Simulation summary

[r2SCAN] Ti5Ag4 in P4/nmm: heat of formation = -0.05 eV/atom
[QSGW with the vertex] clinopyroxene zinc metasilicate in #15: QP energy gap at the vertex-corrected QSGW level = 7.67 eV, vertex-corrected QSGW direct band gap = 7.86 eV
[r2SCAN] Be1 Ge1 N40 Si29 in #6: magnetic moment = 0.00 μ_B/atom
[HSE06] Cu1 In1 Mg2 S4 in #121: theoretical E_g (direct) = 2.41 eV, bandgap calculated with spin–orbit coupling (SOC) = 2.39 eV
[HSE06] Cd1 Ge3 O7 in #5: volume = 11.7 Å^3/atom
[r2SCAN+rVV10] kesterite copper cadmium tin sulfide: magnetic moment = 0.00 μ_B/atom
[r2SCAN0] Ba7 Br48 Ca16 Hg1 in #8: theoretical energy band gap = 4.33 eV
[r2SCAN] ThAs2 in Pnma, (210) surface: H adsorption energy (r2SCAN) = -0.28 eV, NH2 adsorption energy using the regularized-restored SCAN (r²SCAN) functional = -0.59 eV, E_ads(H) − E_ads(NH2) (r²SCAN) = 0.31 eV
[r2SCAN+rVV10] Cl3 In4 S3 in #162: density = 4.11 g/cm^3, decomposition energy (negative if stable) = 21 meV/atom, E_coh = 3.36 eV/atom
[r2SCAN+U] AgV2O6 in P-1: K_0 = 99 GPa
[RPBE] Co1 Mn1 in #221 (remark: on (100)): potential of zero charge (RPBE) = -0.95 V, RPBE electric double-layer capacitance = 19.7 μF/cm²
[r2SCAN+rVV10] Bi1 In2 Te4 in #87 (remark: with most of the surface rearranged): particle elongation (Gibbs–Wulff construction) = 1.26, flatness of the Wulff construction = 1, Wulff-shape surface energy Σγ_hkl A_hkl/ΣA_hkl = 0.34 J/m^2, formation energy ΔE_f for a 5 nm crystallite = -0.200 eV/atom, sphericity of the equilibrium crystal shape = 0.94
[HSE06] calcite-type aluminum orthoborate in #167: heat of formation = -2.83 eV/atom
[r2SCAN] iron monoboride in #187: heat of formation = 0.06 eV/atom; vs experiment: FeB (Pnma): formation enthalpy = -17 kcal/mol (298 K)
[optB86b-vdW] InS2 in P-3m1: density = 4.76 g/cm^3, decomposition energy (negative if stable) = 225 meV/atom, electronic DOS g(E_F) = 0.70 per eV per atom
[r2SCAN+rVV10] Ba1 In2 Te4 in #66: density = 5.45 g/cm^3, E_coh = 3.44 eV/atom
[r2SCAN] TaNb2C2HS in #164: heat of formation = -0.72 eV/atom
[r2SCAN] Al1 Cu2 Ni1 in #51: shear modulus of elasticity = 42 GPa, Young's modulus = 116 GPa
[r2SCAN+rVV10] Ca1 O6 Pd1 Sn2 in #65: shear modulus of elasticity = 76 GPa, Young's modulus = 199 GPa
[r2SCAN] Ge4 Mg1 Ni7 O16 in #166, (11-26) surface plane: surface energy = 1.79 J/m^2
[r2SCAN] As1 Mn1 Se1 Si1 in #87: heat of formation = -0.27 eV/atom
[r2SCAN] Ge1 Mn2 O6 in #162: density = 5.71 g/cm^3, decomposition energy (negative if stable) = 75 meV/atom, E_coh = 4.91 eV/atom
[r2SCAN] C3 Sb2 Ta4 in #164: volume = 16.0 Å^3/atom
[r2SCAN] Ge31 Mo1 N1 Si16 Sn15 in #1: K_0 = 68 GPa
[r2SCAN] N16 Na1 Si8 W4 in #187: K_0 = 100 GPa
[r2SCAN] B4 W3 in #115: heat of formation = -0.24 eV/atom
[r2SCAN] Au6 Ni1 Zn1 in #225: heat of formation = -0.01 eV/atom
[r2SCAN] Ir3 Th4 in #220, (110) surface plane: surface energy = 1.20 J/m^2
[the study of a defect (r2SCAN, against HSE06's band edges)] rhombohedral BiAlO3 in #161, Na_{i}: mid-gap defect formation energy in the most favourable chemical-potential limit = 3.75 eV, sodium interstitial defect formation energy relative to the pure element, with the Fermi level at midgap = 1.94 eV
[r2SCAN0] Lu5 Mg1 O18 Sc5 Si1 in #8: density = 6.49 g/cm^3, decomposition energy (negative if stable) = 125 meV/atom
[r2SCAN] Ge2 Rh2 Sm1 in #129: shear modulus of elasticity = 47 GPa, Young's modulus = 129 GPa
[r2SCAN] LiBeN in F-43m, (111) surface (remark: may be polar): surface energy = 1.37 J/m^2